CoNiGeSi (space group Pmm2) by DFT (PBEsol) -> distance from germanium to the furthest atom in its first coordination sphere 2.930 Å
BiSb$_5$Te$_6$ (space group P3m1) by PBE+D3(BJ) -> lattice constant a 4.316 Å, cell length c 23.42 Å, density 6.958 g/cm^3, ⟨d$_{NN}$⟩ 3.033 Å, minimum first-shell distance around Te 3.010 Å, distance from tellurium to the furthest atom in its first coordination sphere 3.385 Å
wurtzite boron arsenide (space group P6$_3$mc), +1.2% isotropic strain within the (0001) plane by DFT (PBEsol) -> lattice constant a 3.402 Å, cell length c 5.555 Å, density 5.114 g/cm^3, ⟨d$_{NN}$⟩ 2.082 Å, minimum first-shell distance around B 2.082 Å, distance from boron to the furthest atom in its first coordination sphere 2.085 Å; vs expt.: unstrained BAs (F-43m): density 5.22 g/cm³
Cs2ZrCl3Br3 (space group R3m), at 3 GPa by hybrid DFT (HSE06) -> calculated band gap E$_g$ 3.84 eV